Computed values

According to DFT-PBEsol, a 2D slab of TaGaOCl4 (space group C2) (thickness 1 layer) has an effective mass of electrons of 0.67 m₀.